With DFT-r2SCAN, we obtain for Re2BeSi3 (P4mm) a bulk modulus K of 251 GPa.

With r²SCAN+rVV10, we obtain for PbBeO2 (C2221, No. 20) a bulk modulus K of 46 GPa.

Calculations on D019 YAl3 (P63/mmc) with DFT-PBE yield a bulk modulus K of 71 GPa.

Calculations on Li2HfTaO4 (I-4m2) with DFT-r2SCAN yield a bulk modulus K of 201 GPa.